| formula | space group | system | theory | remark | result |
|---|---|---|---|---|---|
| Y0.125La0.875VO3 | No. 14 | random alloy | r²SCAN+U | - | average sphere-integrated spin moment magnitude per V atom 1.49 μ_B |
| C10H8CdN2O4S | P-421m | - | r²SCAN+rVV10 | - | heat of formation -0.35 eV/atom |
| monoclinic Cu(O2)F3 (10-2) surface | No. 10 | a half-occupied layer of Cu termination above OF | r²SCAN+rVV10 | - | position of filled surface states above the valence band edge 0.11 eV; average surface stress (fxx + fyy)/2 (positive in tension) 0.1 N/m |
| triclinic FeSi4P4 | No. 1 | self-trapped electron | r2SCAN | no self-trapped carrier was found | self-trapping energy 0.00 eV |
| triclinic Ni3Mo2O8(SeO3) | No. 2 | (001) face, O termination above 2 O | r²SCAN+U | - | local moment on the nickel atoms nearest the surface 1.67 μ_B |
| Pr3WO6(BO3) | P63 | Pr and W on each other's sites, charge: 0 | r2SCAN | - | total energy change on exchanging the positions of two nearby atoms 5.74 eV |
| Ti2.25Zr0.75Si | P42/n | random alloy | r2SCAN | - | average sphere-integrated spin moment magnitude per Ti atom 0.39 μ_B; average sphere-integrated spin moment magnitude per Zr atom 0.10 μ_B |
| Si0.262Sn0.738O2 | No. 136 | random alloy | HSE06 | - | calculated SOC-corrected band gap 3.19 eV; calculated band gap bowing parameter 4.71 eV |